Simulation summary

With r2SCAN+rVV10, we obtain for C14H10O6U (space group C2/m) an effective mass of electrons of 36.00 m_e.